First-principles data

crystal	system	theory	remark	gallium 2p3/2 ionisation energy referred to the adsorbate-free surface's vacuum level after calibration against a single measured line [eV]
pristine surface of amorphous InGaZnO$_{4}$	surface Ga atom (bonded to 4 O, and to N of the adsorbate; 1.9 Å below the adsorbate-free surface's top heavy atom) beside intact adsorbed SiH(NMe2)3, at a coverage of 0.86/nm²	HSE06 ΔSCF on r2SCAN+rVV10 geometries	its lab check passed, but had no case like this; one small patch, and a learned potential made the glass; its calibration, in a metal, may not carry over; at best metastable, as a reacted form is lower; a bond of the surface opens	1123.07